Calculated properties

[r2SCAN molecular dynamics] Si(100)-(2×1) surface with all dimers doubly occupied by F (one per dimer atom), one impact of a neutral 5 eV F atom, straight down the normal, aimed 1.31 Å off the Si atom sitting 2.5 Å below the top and 0.63 Å off the Si atom sitting 3.9 Å below the top, slab at 0 K, depth measured downward from the host's highest atom, negative above (remark: one trajectory, not a mean): Ek(projectile) at t = 50.8 fs = 7.01 eV, Ek(projectile) at t = 58.3 fs = 6.57 eV, Ek(projectile) at t = 68.8 fs = 4.69 eV, Ek(projectile) at t = 87.8 fs = 1.56 eV, Ek(projectile) at t = 175.2 fs = 0.69 eV, Ek(projectile) at t = 259.2 fs = 0.23 eV
[r2SCAN molecular dynamics] β-Si3N4(0001) with 6.0 NH2/nm² and 6.0 NH/nm² after substituting Cl for 6.0 NH2/nm², one impact of a neutral 25 eV Ar atom, normal incidence at 0 K, aimed 0.1 Å off the highest Si, the path missing an Cl 1.7 Å above the top by 1.00 Å and an Si 0.1 Å below the top by 0.10 Å, z measured downward from the host's highest atom, negative above it (remark: one trajectory, not a mean): Ek(projectile) at t = 37.6 fs = 8.54 eV, Ek(projectile) at t = 49.6 fs = 3.70 eV, Ek(projectile) at t = 112.5 fs = 1.50 eV, Ek(projectile) at t = 156 fs = 1.80 eV, Ek(projectile) at t = 177 fs = 2.08 eV, Ek(projectile) at t = 214.5 fs = 2.34 eV